Calculated properties

GGA-PBE run on SnCuO₂, two-dimensional crystal, -1.6% uniaxial strain along a shortest lattice vector finished: calculated E_gap = 0.00 eV
GGA-PBEsol run on ordered GeSe₀.₅Te₀.₅ (P3m1), +0.75% uniaxial strain along [11-20] (remark: doubtful: the gap is so narrow that the bands may be inverted) finished: hole effective mass (harmonic mean over directions) = 0.099 mₑ
PBE0 run on Ta₂NbVO₁₀ (Pmm2) finished: calculated E_gap = 2.90 eV
TPSS run on PtPdSi₂ (Pmn2₁), +2% biaxial strain in the (010) plane finished: density of states within about 0.2 eV of the Fermi energy = 0.287 states/eV per atom
r²SCAN run on SnSi5 (P3m1), +1.2% shear strain between [0001] and [11-20] finished: E_strain = 0.514 meV atom⁻¹, shear stress = 0.612 GPa
GGA-PBEsol run on beta-Ge3N4 (P63/m), -0.5% biaxial strain in the (0001) plane finished: electron effective mass m* = 0.25 mₑ
LDA run on RuBr₃ (P6₃/mcm) finished: density of states within about 0.2 eV of the Fermi energy = 0.655 states/eV per atom
GGA-PBE run on W2MoO9 (Cmmm), +2% biaxial strain in the (001) plane finished: calculated direct band gap = 0.865 eV